Within r2SCAN with HSE06's shift, melt-quenched amorphous Se₀.₅₇As₀.₂Ge₀.₁₇Te₀.₀₆ (remark: a learned potential made the glass; this method failed a lab check: Tauc gap, between like materials) is found to have a computed Tauc gap of 1.56 eV.
melt-quenched amorphous Al₀.₈Mg₀.₂O₁.₄ was studied in r2SCAN (remark: a learned potential made the glass), where its static dielectric constant equals 8.56.
melt-quenched amorphous aluminum zirconium oxynitride (Zr/(Al+Zr) = 0.2, N/(N+O) = 0.15) was studied in r2SCAN (remark: a learned potential made the glass), where its static dielectric constant equals 11.7.
amorphous Si70P16Mg14 oxide was studied in r2SCAN+rVV10 (remark: a learned potential made the glass), where its density equals 2.391 g/cm³, its Young's modulus equals 68.5 GPa, its mean coordination of the cations equals 4.08, its mean bond length equals 1.670 Å and its formation energy equals -2.85 eV/atom.
Within r2SCAN, melt-quenched amorphous silicon-hydrogen (78 at.% Si and 22 at.% H, mass density 2.140 g cm⁻³) (remark: a learned potential made the glass) is found to have a static dielectric constant of 12.0.
melt-quenched amorphous SnInOx (Sn:In = 79:21) was studied in r2SCAN (remark: a learned potential made the glass), where its static dielectric constant equals 15.5.
Within r2SCAN, melt-quenched amorphous InZnOx (In:Zn = 52:48) (remark: a learned potential made the glass) is found to have a static dielectric constant of 14.8.
Within r2SCAN+rVV10, amorphous Ag18S82 (remark: a learned potential made the glass) is found to have a density of 3.311 g/cm³, a Young's modulus of 21.4 GPa, a mean coordination of 2.85, a mean bond length of 2.334 Å and a formation energy of 0.0861 eV/atom.
melt-quenched amorphous Ti₀.₈₅Al₀.₁₅O₁.₉₃ was studied in r2SCAN+rVV10 (remark: a learned potential made the glass), where its density equals 3.848 g/cm³, its Young's modulus equals 137 GPa, its mean coordination of the cations equals 5.60, its mean bond length equals 1.930 Å and its formation energy equals -3.28 eV/atom.
Within HSE06, melt-quenched amorphous S₀.₃₄₂Se₀.₂₆₈Sb₀.₂₅Ge₀.₁₄ (remark: a learned potential made the glass) is found to have a computed gap without tail states of 2.34 eV.
melt-quenched amorphous Se₀.₆₇Si₀.₁₉Ge₀.₁₄ was studied in r2SCAN+rVV10 (remark: a learned potential made the glass), where its density equals 3.623 g/cm³, its Young's modulus equals 12.9 GPa, its mean coordination equals 2.66, its mean bond length equals 2.327 Å and its formation energy equals -0.312 eV/atom.
Within r2SCAN+rVV10, melt-quenched amorphous CH (mass density 1.738 g cm⁻³) (remark: a learned potential made the glass) is found to have a Young's modulus of 102 GPa, a mean coordination of 3.50, a mean bond length of 1.488 Å, a formation energy of 0.0744 eV/atom and a pressure of 8.1 GPa.
Within r2SCAN with HSE06's shift, melt-quenched amorphous Se₀.₆₆Ge₀.₂₅Sb₀.₀₉ (remark: a learned potential made the glass; this method failed a lab check: Tauc gap, between like materials) is found to have a computed Tauc gap of 1.79 eV.
melt-quenched amorphous silicon calcium oxynitride (Ca/(Si+Ca) = 0.32, N/(N+O) = 0.37) was studied in r2SCAN+rVV10 (remark: a learned potential made the glass), where its density equals 2.825 g/cm³, its Young's modulus equals 108 GPa, its mean coordination of the cations equals 4.59, its mean bond length equals 1.985 Å and its formation energy equals -2.40 eV/atom.
melt-quenched amorphous silicon aluminum oxynitride (Al/(Si+Al) = 0.16, N/(N+O) = 0.6) was studied in r2SCAN with HSE06's shift (remark: a learned potential made the glass), where its computed Tauc gap equals 4.90 eV and its refractive index at 633 nm equals 1.859.
Within r2SCAN+rVV10, melt-quenched amorphous S₀.₅₃As₀.₄₇ (remark: a learned potential made the glass) is found to have a density of 3.326 g/cm³, a Young's modulus of 14.9 GPa, a mean coordination of 2.47, a mean bond length of 2.315 Å and a formation energy of -0.0474 eV/atom.